Simulation summary

formula  case  functional  remark  C 1s core-electron binding energy (CEBE) from the adsorbate-free substrate's vacuum level on a scale anchored to one measured line [eV]
low-cristobalite SiO$_2$ (101) facet terminated by single silanols at 4.9/nm²  C atom (in C16H41N4Nb; bonded to N and 3 C) of reacted Nb(NtBu)(NEt2)3 (turned into C16H41N4Nb (with H2 from the slab, on O)), areal coverage of 0.61 per square nanometer  PBEsol ΔSCF on r2SCAN+rVV10 geometries  its lab check passed, but had no case like this; other products may be lower  291.66